Calculated properties

CuGa2PS2 [I-4m2]; HSE06; calculated bandgap 1.59 eV
Cu3Si2 [R-3m], (10-11) surface, 4.6 Å film; HSE06; calculated bandgap 0.00 eV
BaSrNiMoO6 [F-43m]; LDA; calculated bandgap 0.40 eV
CdSn4Te5 [I4/m]; HSE06; calculated bandgap 0.00 eV
ordered GaAs0.5Sb0.5 [Pmn21], (100) face, 10.4 Å thin film; HSE06; calculated bandgap 1.22 eV [measured: bulk GaAs0.5Sb0.5 (alloy, F-43m): band gap = 0.81 eV]
HfLaN3Nb [P21/m], (100) face, 5.6 Å thin film; PBEsol; calculated bandgap 0.00 eV
BiGaIr2Nb2 [I-42d]; HSE06; calculated bandgap 1.10 eV
AlCuMg2 [P63/mmc], (0001) face, 12.6 Å thin film; r2SCAN; calculated bandgap 0.00 eV
Al3Zr2 [P4/m]; HSE06; calculated bandgap 0.00 eV
Au3BaMg2 [P4/mmm]; TPSS; calculated bandgap 0.00 eV
CoCu2Ni3 [Pmn21], (100) face, 6.2 Å thin film; HSE06; calculated bandgap 0.00 eV
BiInS2 [C2/m], (010) face, 7.4 Å thin film; PBEsol (remark: doubtful: the gap is so narrow that the bands may be crossed or inverted); calculated bandgap 0.02 eV